{"compound": "tetragonal Cu₃CoTi₄", "space_group": "P4mm", "method": "DFT (PBEsol)", "E_form [eV per atom]": -0.15}